formula  symmetry  functional  bulk modulus B [GPa]
ScV2O6  P1, triclinic  r2SCAN+U  87
Y4ZrN5  I4/m, tetragonal  r2SCAN+rVV10  191
Sr3CuZr4(AsO4)8  P1, triclinic  GGA-PBEsol  54
Hf2GeAs3  P-4m2, tetragonal  r²SCAN  121